Hf$_{2}$Mn$_{3}$Fe intermetallic in No. 166 by r2SCAN (remark: doubtful) → near-E$_{F}$ spin polarization 45.27 %
VNb$_{2}$WSe$_{8}$ (vanadium niobium tungsten selenide) in No. 25 by HSE06+D3(BJ) (remark: doubtful) → near-E$_{F}$ spin polarization -16.96 %
ordered AmAs$_{0.25}$P$_{0.75}$ in No. 221 by PBEsol → near-E$_{F}$ spin polarization 99.03 %, largest atomic spin magnetic moment 5.773 μB
In$_{3}$TiSn$_{2}$O$_{6}$ (indium titanium tin oxide) in No. 15 by r2SCAN (remark: doubtful) → near-E$_{F}$ spin polarization 11.71 %, largest atomic spin magnetic moment 0.466 μB